bond-breaking step H₂O₂* → OOH* + H* on oxygen-precovered molybdenum (110), 10.7 O nm⁻², 1.12 nm² surface supercell / optB88-vdW//rev-vdW-DF2 (remark: the same calculation in rev-vdW-DF2 missed its lab check on clean surfaces' barriers; the layer has a lower arrangement that the search missed; only an estimate, as no saddle converged; the clean surface's value is doubtful) / ETS(covered) − ETS(clean), both relative to the gas phase 0.84 eV
reaction Ru(cymene)(tmm)* + O* → Ru(cymene)* + CH2C(CH2)CH2O* on Ru(0001) precovered with 5.0 O per nm², 1.59 nm² cell, cymene: p-cymene, tmm: trimethylenemethane / r2SCAN+rVV10//rev-vdW-DF2 (remark: the same calculation in rev-vdW-DF2 missed its lab check on clean surfaces' barriers; the clean surface's value is doubtful; DFT didn't follow the whole path; the clean surface's cell may differ in width; it binds differently on the clean surface) / ETS(covered) − ETS(clean), both relative to the gas phase -0.18 eV